Computed values

Formula  Space group  System  Theory  Remark  Result  observed
Cu3Ga2AlO6  C2/m  -  PBE  doubtful  reciprocal of the direction-averaged inverse hole effective mass 2.318 mₑ  -
YGa2N3  P3m1, No. 156  -  PBEsol  -  reciprocal of the direction-averaged inverse hole effective mass 2.413 mₑ  -
ScFeTa2O8  Imm2, No. 44  -  PBE  doubtful  reciprocal of the direction-averaged inverse hole effective mass 1.025 mₑ  -
LiIn5Te8  C2, No. 5  -  r²SCAN  -  reciprocal of the direction-averaged inverse hole effective mass 0.290 mₑ  -
Pb2HfTiO6  P4mm, No. 99  -  PBEsol  -  reciprocal of the direction-averaged inverse hole effective mass 0.520 mₑ; ΔE relative to P4/mmm -37.95 meV/atom  -
6H-ZnS  P6_3mc, No. 186  under biaxial strain of -3% in the (0001) plane  PBE  -  reciprocal of the direction-averaged inverse hole effective mass 0.429 mₑ; E_strained − E_unstrained 18.55 meV/atom; average in-plane stress (tensile positive) -4.805 GPa  unstrained ZnS (phase not stated): hole mass = 0.58 m_e
GaAl4As5  Cm  -  mBJ  -  reciprocal of the direction-averaged inverse hole effective mass 0.286 mₑ  -
Ba3Al2TiO8  Cm  -  PBE+U  doubtful  reciprocal of the direction-averaged inverse hole effective mass 3.099 mₑ  -
Ge2HfSnO6  P4/mmm, No. 123  -  r2SCAN+rVV10  doubtful  reciprocal of the direction-averaged inverse hole effective mass 1.613 mₑ  -
Pb2TiSnO6  Pmm2, No. 25  under biaxial strain of +0.75% in the (001) plane  PBEsol  -  reciprocal of the direction-averaged inverse hole effective mass 0.582 mₑ; E_strained − E_unstrained 0.991 meV/atom; average in-plane stress (tensile positive) 1.800 GPa  -
Li2TaNbO6  Pmm2, No. 25  -  PBEsol  doubtful  reciprocal of the direction-averaged inverse hole effective mass 1.652 mₑ  -
ordered Mg0.5Zn0.5O  P3m1, No. 156  -  PBEsol  -  reciprocal of the direction-averaged inverse hole effective mass 1.015 mₑ  -
ScGe2SbTe5  P3m1  -  rev-vdW-DF2  -  reciprocal of the direction-averaged inverse hole effective mass 0.128 mₑ  -
MgCdW2O8  P2, No. 3  -  TPSS  doubtful  reciprocal of the direction-averaged inverse hole effective mass 2.301 mₑ  -
Bi2ScFeO6  R3  -  PBEsol  -  reciprocal of the direction-averaged inverse hole effective mass 3.295 mₑ; maximum atom-resolved spin moment 3.938 μB  -
ScAgBr4  P2/m  -  r2SCAN+rVV10  -  reciprocal of the direction-averaged inverse hole effective mass 1.048 mₑ  -